r2SCAN run on LuAl3O6 (space group P4/nmm) finished: mean atomic volume = 11.9 Å³/atom